Calculations on a (110) slab of CsCl-type LuAu (d_slab = 10.0 Å) with AM05 (remark: doubtful: it includes the strain energy of another functional's geometry) yield a surface energy per unit area of 1.4 J/m^2. Calculations on ScAl3O6 in Cm with MS2 yield a calculated band gap of 4.8 eV. Calculations on a (101̄0) slab of GaAl in R3̄m (d_slab = 6.7 Å) with PET-MAD-S 1.6 (machine-learned potential) yield a surface energy per unit area of 0.7 J/m^2. With SevenNet-l3i5 (machine-learned potential), we obtain for a neutral vacancy on the sulfur sublattice (V_S) (6-fold site) in Ba₃SnS₅ in I4/mcm (36-atom supercell, elemental reference states) an energy of formation of 0.9 eV.